crystal  space group  functional  result
Fr<sub>2</sub>O<sub>8</sub>V<sub>3</sub>  P4bm  r2SCAN+U  hole effective mass in the ab plane 5.2 m_e
N<sub>2</sub>Te<sub>3</sub>Y<sub>4</sub>  P2<sub>1</sub>/c  r2SCAN+rVV10  b-axis hole effective mass 0.21 m_e; m* of holes at 9° from the normal to (001) 1.4 m_e; hole effective mass at 9° from the a axis 3.5 m_e
F<sub>5</sub>NSr<sub>4</sub>  Immm  DFT-r2SCAN  m<sub>h</sub>* along a 2.0 m_e
LaZn3P3  P63/mmc  DFT-r2SCAN  hole effective mass in the ab plane 0.43 m_e; c-axis hole effective mass 1.0 m_e
La2CuInS5  Cmc21  DFT-r2SCAN  m<sub>h</sub>* along a 0.40 m_e; c-axis hole effective mass 1.3 m_e; b-axis hole effective mass 22 m_e
Be2CeH8K  #166  DFT-r2SCAN  hole effective mass in the ab plane 7.4 m_e
Ag<sub>2</sub>Ba<sub>2</sub>F<sub>2</sub>SeTe  P4mm  DFT-r2SCAN  hole effective mass in the ab plane 0.52 m_e
C<sub>22</sub>H<sub>24</sub>Eu<sub>2</sub>O<sub>16</sub>  P-1  r2SCAN+rVV10  hole effective mass at 6° from the a axis 8.0 m_e; m* of holes at 10° from the normal to (001) 23 m_e
SrEuVO2Br2  I4mm  r2SCAN+U  hole effective mass in the ab plane 29 m_e
Br<sub>2</sub>Cu<sub>2</sub>O<sub>6</sub>PbSe<sub>2</sub>  Cmcm  DFT-r2SCAN  b-axis hole effective mass 0.98 m_e; c-axis hole effective mass 1.6 m_e; m<sub>h</sub>* along a 3.0 m_e
CoCs<sub>2</sub>H<sub>6</sub>Na  P-3m1  DFT-r2SCAN  hole effective mass in the ab plane 36 m_e
H<sub>2</sub>O<sub>4</sub>Pu  C2/m  r2SCAN+rVV10  m<sub>h</sub>* along a 1.4 m_e; b-axis hole effective mass 16 m_e
Hg2P2O7·2H2O  P-1  DFT-r2SCAN  effective mass of holes at 7° to the c-axis 3.8 m_e; hole effective mass at 14° from the a* axis 10 m_e
B<sub>2</sub>S<sub>6</sub>SnSr  R-3  DFT-r2SCAN  hole effective mass in the ab plane 0.89 m_e; c-axis hole effective mass 2.6 m_e
C18H20N8O2Pt  P-1  r2SCAN+rVV10  m<sub>h</sub>* along a 1.6 m_e
As<sub>8</sub>Ca<sub>5</sub>  C2/m  r2SCAN+rVV10  m<sub>h</sub>* along a 0.23 m_e; b-axis hole effective mass 0.65 m_e; hole effective mass perpendicular to the ab plane 1.2 m_e
C<sub>16</sub>H<sub>14</sub>MnN<sub>3</sub>O<sub>4</sub>  P-1  r2SCAN+rVV10  m<sub>h</sub>* along a 4.8 m_e
RbLi2Br3  Immm  r2SCAN+rVV10  b-axis hole effective mass 0.70 m_e; c-axis hole effective mass 1.6 m_e; m<sub>h</sub>* along a 2.0 m_e
Cr2Se9  C2/c  r2SCAN+rVV10  c-axis hole effective mass 1.4 m_e; b-axis hole effective mass 7.8 m_e; effective hole mass m<sub>h</sub> along the reciprocal axis a* 18 m_e
Al<sub>2</sub>MgO<sub>6</sub>Ti  R3  DFT-r2SCAN  hole effective mass in the ab plane 2.6 m_e; c-axis hole effective mass 7.9 m_e
BaIn2ZrF8  P2/m  DFT-r2SCAN  b-axis hole effective mass 0.93 m_e; hole effective mass at 10° from the a* axis 1.6 m_e; effective mass of holes at 10° to the c-axis 6.0 m_e
Ba2CmMoO6  P-1  r2SCAN+U  hole eff. mass (2° from [101]) 1.4 m_e; effective mass of holes in the [011] direction 1.6 m_e
Cr<sub>2</sub>SeTe<sub>2</sub>  R-3m  r2SCAN+rVV10  hole effective mass in the ab plane 1.4 m_e; c-axis hole effective mass 0.25 m_e
CdHK<sub>2</sub>P  P2<sub>1</sub>/m  DFT-r2SCAN  b-axis hole effective mass 0.21 m_e; c-axis hole effective mass 16 m_e
B<sub>4</sub>CuLi<sub>6</sub>O<sub>10</sub>  P-1  DFT-r2SCAN  hole eff. mass (16° from [1−10]) 22 m_e
Na4Y3NpS8  R-3m  DFT-r2SCAN  hole effective mass in the ab plane 1.4 m_e
Na2HgS2  Pbca  DFT-r2SCAN  c-axis hole effective mass 1.9 m_e; m<sub>h</sub>* along a 2.1 m_e; b-axis hole effective mass 40 m_e
CaCl<sub>9</sub>Cs<sub>3</sub>Hg<sub>2</sub>  P-3m1  r2SCAN+rVV10  hole effective mass in the ab plane 1.5 m_e; c-axis hole effective mass 2.0 m_e
CaCrO<sub>4</sub>  Cmcm  DFT-r2SCAN  m<sub>h</sub>* along a 2.1 m_e; b-axis hole effective mass 3.9 m_e; c-axis hole effective mass 7.6 m_e
MgMn3I8  R-3m  r2SCAN+U+rVV10  hole effective mass in the ab plane 1.4 m_e
C<sub>13</sub>H<sub>10</sub>F<sub>3</sub>N<sub>3</sub>O<sub>2</sub>  P-1  r2SCAN+rVV10  hole effective mass at 16° from the a axis 5.5 m_e; hole effective mass at 15° from the normal to the ac plane 14 m_e
ε-HMg<sub>2</sub>O<sub>5</sub>P  -  DFT-r2SCAN  b-axis hole effective mass 7.3 m_e; m<sub>h</sub>* along a 9.8 m_e; c-axis hole effective mass 45 m_e